Q: What does r²SCAN give for Sc4Ru2CuZn [R-3m, rhombohedral]?
A: The E_form is -0.49 eV atom⁻¹.

Q: What does r²SCAN give for CaYAl6 [Pmm2, orthorhombic]?
A: The E_form is -0.31 eV atom⁻¹.

Task: estimate the r2SCAN+rVV10 result for Tl2SnAs2Se6 [P-3, trigonal].
Answer: E_form -0.34 eV atom⁻¹

Q: What does r²SCAN give for Ra2MoO3F4 [Cc]?
A: The E_form is -3.32 eV atom⁻¹.

Task: estimate the r2SCAN+rVV10 result for C10H10N2O3 [P21, monoclinic].
Answer: E_form -0.31 eV atom⁻¹

Task: estimate the r²SCAN result for Ir9In5B4 [P-62m].
Answer: E_form -0.29 eV atom⁻¹

Q: What does r²SCAN give for Zr3NiAl2N [Fd-3m, cubic]?
A: The E_form is -1.06 eV atom⁻¹.

Q: What does r²SCAN give for V3C [Pnma, orthorhombic]?
A: The E_form is -0.38 eV atom⁻¹.